Q: What does r²SCAN give for a free-standing (110) nanofilm (thickness 1.09 nm) of Ir [Fm$\bar{3}$m] (8 layers of atoms, upper face decorated with ordered hydrogen adatoms at an areal density of 9.5 nm⁻²) (remark: not checked against measurements; for the clean film: magnetic here, unlike the bulk, perhaps spuriously)?
A: The energy of adsorption per hydrogen atom from 1/2 H$_{2}$, negative when bound, neglecting zero-point vibrations is -0.64 eV.

Task: estimate the HISS result for an interstitial O2 molecule in amorphous In2O3 (at a site beside a void where it rests at charge 0 as a triplet O2 molecule, with O bonded to no metal, and O bonded to In at 2.54 Å, Fermi level at the conduction band minimum, against O2 gas) (remark: a learned potential made the glass; not checked against measurements, and a related check on crystals missed; without dispersion; one site in one model).
Answer: E$_{f}$ (q = 0) 1.02 eV, E$_{f}$ (q = -1) 0.08 eV and E$_{f}$ (q = -2) -0.25 eV

Q: What does HSE06 on r2SCAN geometries give for an O atom (bonded to 2 Ga and 1 Zn at 1.84 to 1.95 Å) in a-In–Ga–Zn–O with cation ratio In:Ga:Zn = 1:2:1 (quenched, defect-free, sample ID 1) (remark: such values missed their lab check; a learned potential made the glass)?
A: The ¹⁷O QCC (C_Q) is 5.21 MHz.

Q: What does transition-state theory on r2SCAN+rVV10 give for the reaction [C4H9S]* + Ru(PhEt)(Et-chd) → [C4H9S]Ru(PhEt)* + Et-chd (Ru(PhEt)(Et-chd) = (1-ethyl-1,4-cyclohexadiene)(ethylbenzene)ruthenium) at a full inhibitor layer of butanethiol (bound by BuSH → C4H9S* + ½ H2; 5.7 per nm²), less one molecule per cell, on bare Ru(0001) slab (1.57 nm² supercell, gas pressure 10 Pa) (remark: not checked against measurements; a structure isn't fully relaxed; from a constrained structure, not a true saddle; its electronic state is in doubt; with estimated vibrations)?
A: The log10(A / s⁻¹) for the reaction from the adsorbed state at 250 °C is 15.0 and the decadic logarithm of the rate coefficient in s⁻¹ for reaction out of the adsorbed state at 250 °C is -33.9.

Q: What does PBEsol give for the band of the antisymmetric C-H stretch of CH3 bonded to N (the 2nd highest in wavenumber of 3 such; one mode per cell) at the reacting site after the step O-H* + O-Hf(C5H5)(NMe2)2* → (O)2Hf(C5H5)(NMe2)* + HNMe2 (earlier: HfCp(NMe2)3 binds at O-H and loses NMe2 as HNMe2) on amorphous SiO$_{2}$ surface model (OH coverage = 4.1 nm⁻²) (slab model with a cell area of 1.5 nm²) (remark: such values missed their lab check in r2SCAN+rVV10; one small patch, and a learned potential made the glass; the product may have lower forms)?
A: The ω$_{harm}$ is 2984 cm-1.

Q: What does r2SCAN+rVV10 give for one HF molecule in amorphous SiO$_{2}$ (OH/Si = 1/6, modeled as Si$_{36}$O$_{75}$H$_{6}$) (guest stationary in the most stable position of one cell, its centre 2.06 Å from the nearest atom of the empty glass, nearest guest–host pair H–O at 1.59 Å) (remark: the glass is a bond-switching model)?
A: The maximum guest harmonic frequency in the frozen-host approximation is 3190 cm-1, the harmonic vibrational frequency of the guest's 2nd highest mode with the glass atoms frozen is 920 cm-1, the guest harm. vib. freq. (3rd highest, glass fixed) is 790 cm-1, the 4th highest harmonic normal-mode frequency of the gas species with the glass network fixed is 230 cm-1, the 5th highest harmonic normal-mode frequency of the gas species with the glass network fixed is 170 cm-1 and the 6th highest harmonic normal-mode frequency of the gas species with the glass network fixed is 130 cm-1.

Q: What does r2SCAN+rVV10 give for Ir5 cluster on Mo(110) (unreacted with the surface) (remark: this method missed its lab check)?
A: The energy of the heaped or upright form less the flat-lying form is 2.80 eV.

Task: estimate the optB88-vdW//rev-vdW-DF2 result for SiHCH3* ⟶ SiCH3* + H* at the Si-terminated (011) facet of IrSi (lattice constants b < a < c) (remark: the same calculation in rev-vdW-DF2 missed its lab check; the saddle has no imaginary mode on a rigid slab).
Answer: transition-state energy relative to the adsorbed reactant 0.52 eV